Computed values

4H-silicon carbide (space group P6_3mc, hexagonal), defect pair of a missing C atom and O on the C site, in the lowest form on its migration path by r²SCAN (remark: a rival form or path lies close; not checked against measurements) => relaxation volume in charge state +2 with the Fermi level at the valence band maximum -1.6 Å^3, V_rel (q = +2, E_F = CBM) -0.9 Å^3
gas-phase ion-pair formation e⁻ + Al(iBu) → Al⁺ + iBu⁻ + e⁻ by ωB97M-V//ωB97X-D3(BJ) (remark: not checked against measurements) => 0 K thermochemical threshold energy 8.46 eV
amorphous indium gallium zinc oxide with an atomic ratio of In:Ga:Zn = 2:1:1, Ga atom (with a share of the trapped electrons; neighbours O at 1.88, 1.89 and 1.99 Å; nearest metal In at 2.80 Å; 1.66 Å from the defect) at an O vacancy (charge 0; the missing O was bonded to 2 In, 1 Ga and 1 Zn; nearest metals Ga at 1.7 Å, In at 2.0 Å, In at 2.2 Å, Zn at 2.2 Å and Zn at 3.1 Å) by r²SCAN (remark: a learned potential made the glass; it may ionize in a larger cell) => sphere-projected s population difference for the same atom (defective minus defect-free) 0.10
Ge vacancy near the interface of pseudomorphic Si0.75Ge0.25 on Si(001), 7.6 Å into the Si0.75Ge0.25 from interface 1, at a site bonded to 2 Ge + 2 Si by TASK (remark: one site in one model; shallow levels aren't counted; a nearby site is lower; a lower state of another sort isn't counted) => stable charge state at the VBM of Si0.75Ge0.25 0.00 e, charge state with the lowest formation energy for E_F at the CBM of Si0.75Ge0.25 -2 e
gas-phase reaction [GaHMe2]2 → 2 GaHMe2 by a collision-limit estimate on PBE0-D3(BJ) (remark: not checked against measurements) => log10 of the upper-bound first-order rate constant (s⁻¹) in the high-pressure limit at 200 °C 7.6, log10 of the upper-bound first-order rate constant (s⁻¹) in the high-pressure limit at 300 °C 9.6, log10 of the upper-bound first-order rate constant (s⁻¹) in the high-pressure limit at 400 °C 11.0
the aqueous cleavage of the Si-Si bond of SiH(OH)-Si on an edge of a ten-atom cage cut from silicon and capped with H, as on a (100) face (a cluster model of silicon) by F⁻, 3 further explicit waters, etchant at 1 mol/L, associative path by ωB97M-V/SMD//B3LYP-D4 (remark: this method missed its lab check) => electronic energy ΔE of the prereaction complex referenced to the free reactants -52.3 kJ mol⁻¹, TS1 electronic energy relative to the free reactants (Si-F bond forms) -28.9 kJ mol⁻¹, electronic energy of the first intermediate (adduct) relative to the separated reactants -51.1 kJ mol⁻¹, ΔE_elec of INT2 (bond broken, new group on the center) vs. separated reactants -33.6 kJ mol⁻¹, electronic energy ΔE of the third TS (transfer of H) measured from the isolated reactants -13.1 kJ mol⁻¹, electronic energy of the post-reaction complex with respect to the separated reactants -103.4 kJ mol⁻¹
CH3O(a) → CH3(a) + O(a) on the Al-terminated (110) face of Al3Ta by harmonic transition-state theory on optB88-vdW//rev-vdW-DF2 (remark: the same calculation in rev-vdW-DF2 missed its lab check on barriers; a structure isn't fully relaxed) => log10 k_fwd (s⁻¹) at 200 °C -0.4, log10 k_fwd (s⁻¹) at 300 °C 2.1, log10 k_fwd (s⁻¹) at 400 °C 3.9, log10 k_b (s⁻¹ per site, unit coverages) at 300 °C -6.9
O-substituted wurtzite Al0.75Sc0.25N (anion-site fraction 6.25%) with compensating cation vacancies (cation-site fraction 2.08%), (0001) film at -1% biaxial strain, one quasi-random Al35Sc12N45O3 cell by LDA (remark: not checked against measurements) => unit-cell dimension a 3.171 Å, lattice parameter c 4.998 Å
gas-phase dissociation SiCl(NMe2) → SiCl + NMe2 by r2SCAN-D4//ωB97X-D3(BJ) (remark: not checked against measurements) => D_0 3.81 eV
Y–I pair (neutral atoms, isolated), lowest electronic state found, classical scattering by the repulsive part of the potential, by centre-of-mass energy by scalar-relativistic LDA (remark: not checked against measurements) => MTCS at 100 eV 5.79 Å², MTCS at 300 eV 3.52 Å², MTCS at 1000 eV 1.89 Å², MTCS at 3000 eV 1.01 Å²
amorphous indium gallium zinc oxide with an atomic ratio of In:Ga:Zn = 4:1:1, In atom (bonded to 5 O; to 4 O without the defect; 3.37 Å from the defect) at interstitial H (charge -1; as a hydroxyl; nearest metals In at 2.4 Å, Zn at 2.5 Å, In at 2.5 Å, In at 2.8 Å and In at 2.9 Å) by HSE06 on r2SCAN geometries (remark: such values missed their lab check, which had only other elements; a learned potential made the glass; metals trap two of the electrons, and in HSE06 such forms are almost never as stable as charge +1; includes a lasting rearrangement of the glass) => quadrupole coupling constant C_Q of ¹¹⁵In 143 MHz
gas-phase dissociation SiMe2(NHSiMe3)⁻ → SiMe2 + NHSiMe3⁻ by ωB97M-V//ωB97X-D3(BJ) (remark: not checked against measurements) => fragmentation energy at 0 K 2.90 eV
amorphous indium gallium zinc oxide with an atomic ratio of In:Ga:Zn = 1:1:4, Ga atom (bonded to 4 O; 2.74 Å from the defect) at an O vacancy (charge +2; the missing O was bonded to 1 In, 1 Ga and 1 Zn; nearest metals In at 2.3 Å, Zn at 2.5 Å, Ga at 2.7 Å, In at 3.4 Å and In at 3.5 Å) by r²SCAN (remark: such values missed their lab check; a learned potential made the glass) => ⁷¹Ga quadrupolar coupling constant C_Q -19.8 MHz, EFG asymmetry parameter η 0.61
InGaZnO4 in a low-density amorphous state at 5.53 g/cm³, O atom (bonded to 3 In; 2.82 Å from the defect) at interstitial H (charge +1; as a hydroxyl; nearest metals Zn at 2.3 Å, Zn at 2.4 Å, In at 2.5 Å, Ga at 2.7 Å and Ga at 3.4 Å) by HSE06 on r2SCAN geometries (remark: such values missed their lab check; a learned potential made the glass) => NQCC C_Q for ¹⁷O 5.89 MHz
amorphous indium gallium zinc oxide with an atomic ratio of In:Ga:Zn = 1:3:6, O atom (bonded to 1 Ga and 3 Zn at 1.84 to 2.13 Å), defect-free, quenched sample 1 by r2SCAN with semicore states (remark: such values missed their lab check; a learned potential made the glass) => NQCC C_Q for ¹⁷O 2.67 MHz
SiGe (F-43m) with N on 3.12% of the Ge sites (7.3×10²⁰ cm⁻³), ordered alloy, periodic array of neutral dopants, at the undoped r2SCAN lattice, site symmetry 3m, no spin-orbit coupling by TASK on r2SCAN geometries (remark: not checked against measurements; the conduction band edge is ill-defined) => dopant-induced shift of the lowest split conduction-band-edge level in the minority spin channel -0.205 eV, spectral weight carried by the lowest level split from the bottom of the conduction band, for minority spin 37 %, energy of the second-lowest minority-spin CBM-derived level relative to the undoped CBM 0.062 eV, spectral weight of the second-lowest minority-spin level derived from the conduction-band edge 22 %, shift on doping of the third-lowest level into which the conduction band edge splits (minority spin) 0.192 eV, spectral weight of the third-lowest level into which the conduction band edge splits (minority spin) 33 %